Q: What does HSE give for N_O near the a-Al2O3/a-InGaZnO4 interface (2.7 Å into the amorphous InGaZnO4 from interface 2) (remark: one site in one model; one charge is only metastable; the glass itself may hold the carrier; includes a wider rearrangement of the stack; this method missed its lab check)?
A: The (+1/0) charge transition level above the VBM of amorphous InGaZnO4 is 2.71 eV.

Q: What does HSE give for near-interfacial V_O defect with one H atom added, a-SiO2 on a-InGaZnO4 (1.3 Å into the amorphous InGaZnO4 from interface 1) (remark: one site in one model; one charge is only metastable; the glass itself may hold the carrier; the passivant doesn't stay bonded at the defect; includes a wider rearrangement of the stack; this method missed its lab check)?
A: The (+3/+2) charge transition level above the VBM of amorphous InGaZnO4 is 3.39 eV and the (+3/+1) charge transition level above the VBM of amorphous InGaZnO4 is 2.74 eV.